Calculated properties

At the r2SCAN+rVV10 level, MnInAlTe₄ [I4̄] (for T = 600 K) shows a median heat-carrier MFP of 40 nm, a median group velocity of heat-carrying phonons of 1.6 km s⁻¹ and a median τph (heat carriers) of 22 ps.